{"formula": "MoSSe", "case": "freestanding sheet, biaxial strain ε∥ = +0.5%", "xc": "HSE06@PBE", "remark": "doubtful", "electron affinity [eV]": 4.15}
{"formula": "indium(II) telluride (InTe)", "case": "freestanding sheet", "xc": "AM05", "electron affinity [eV]": 3.81}
{"formula": "molybdenum(IV) selenide (MoSe2)", "case": "freestanding sheet, with the lattice vectors of MoS2", "xc": "PBEsol", "electron affinity [eV]": 3.96}
{"formula": "MoWSe4", "case": "sheet", "xc": "r2SCAN", "electron affinity [eV]": 3.68}
{"formula": "GeInSbTe4", "case": "freestanding sheet", "xc": "HSE06@PBE", "remark": "doubtful", "electron affinity [eV]": 4.90}
{"formula": "Hf2TeSeS2", "case": "sheet, +1% biaxial strain in its plane", "xc": "rSCAN", "electron affinity [eV]": 4.95}
{"formula": "Hf3S5Te", "case": "freestanding sheet, biaxial strain ε∥ = +6%", "xc": "r2SCAN", "remark": "doubtful", "electron affinity [eV]": 4.77}
{"formula": "ordered InSe0.5S0.5", "case": "freestanding sheet", "xc": "PBE+D3(BJ)", "remark": "doubtful", "electron affinity [eV]": 4.51}
{"formula": "TiSn2S6", "case": "freestanding sheet", "xc": "PBE", "electron affinity [eV]": 5.85}
{"formula": "SnSSe", "case": "sheet", "xc": "HSE06@PBE", "remark": "doubtful: the step to a band edge, which was taken from another method's bands, may not hold here", "electron affinity [eV]": 5.47}
{"formula": "InGaSeTe", "case": "freestanding sheet", "xc": "AM05", "remark": "doubtful", "electron affinity [eV]": 4.35}
{"formula": "indium(II) selenide (InSe)", "case": "freestanding sheet, uniaxial strain εxx = +4%, x ∥ shortest lattice vector", "xc": "PBE", "electron affinity [eV]": 4.05}
{"formula": "sodium tetrachlorobismuthate (NaBiCl4)", "case": "freestanding sheet, biaxial strain ε∥ = +1%", "xc": "LAK", "electron affinity [eV]": 4.51}
{"formula": "BN", "case": "sheet, +1.2% uniaxial strain along a shortest lattice vector", "xc": "PBE", "electron affinity [eV]": 1.21}
{"formula": "In4Se3S", "case": "sheet", "xc": "LAK", "remark": "doubtful", "electron affinity [eV]": 4.11}
{"formula": "Sn2PtS2Se4", "case": "freestanding sheet, biaxial strain ε∥ = +3.2%", "xc": "HSE06@PBE", "remark": "doubtful", "electron affinity [eV]": 4.57}
{"formula": "germanium(II) selenide (GeSe)", "case": "freestanding sheet, biaxial strain ε∥ = -3%", "xc": "HSE06", "electron affinity [eV]": 3.22}
{"formula": "In3SbTe6", "case": "freestanding sheet", "xc": "HSE06", "remark": "doubtful", "electron affinity [eV]": 4.95}
{"formula": "ordered Hg0.5Zn0.5I2", "case": "freestanding sheet", "xc": "LAK", "electron affinity [eV]": 4.76}
{"formula": "TiZr2S6", "case": "freestanding sheet, uniaxial strain of +2.4% in the sheet plane, transverse to the shortest primitive vector, no Poisson relaxation", "xc": "r2SCAN", "electron affinity [eV]": 5.60}
{"formula": "CoC2N2S2", "case": "freestanding sheet", "xc": "HSE03", "electron affinity [eV]": 4.18}
{"formula": "arsenic(III) telluride (As2Te3)", "case": "freestanding sheet", "xc": "PBEsol", "electron affinity [eV]": 3.71}
{"formula": "SnGeBi4Te8", "case": "freestanding sheet, uniaxial strain of +0.75% in the sheet plane, transverse to the shortest primitive vector", "xc": "rev-vdW-DF2", "electron affinity [eV]": 4.42}
{"formula": "TiSeTe", "case": "freestanding sheet", "xc": "RPBE", "remark": "doubtful", "electron affinity [eV]": 5.02}
{"formula": "Sn3SSe5", "case": "freestanding sheet", "xc": "RPBE", "remark": "doubtful", "electron affinity [eV]": 5.15}
{"formula": "ZnCl2", "case": "sheet", "xc": "HSE06@PBE", "electron affinity [eV]": 3.02}
{"formula": "tungsten(IV) telluride (WTe2)", "case": "freestanding sheet", "xc": "PBE", "electron affinity [eV]": 3.63}
{"formula": "CAsH6F", "case": "freestanding sheet", "xc": "HSEsol", "remark": "doubtful", "electron affinity [eV]": 2.17}
{"formula": "ordered Hf0.8Ti0.2Se2", "case": "freestanding sheet", "xc": "PBEsol", "electron affinity [eV]": 5.28}
{"formula": "GaSe", "case": "sheet", "xc": "PBEsol", "electron affinity [eV]": 3.75}
{"formula": "lead monoselenide (PbSe)", "case": "freestanding sheet, biaxial strain ε∥ = +4.8%", "xc": "PBEsol", "electron affinity [eV]": 3.54}
{"formula": "BiSb3Se6", "case": "freestanding sheet", "xc": "LDA", "electron affinity [eV]": 5.04}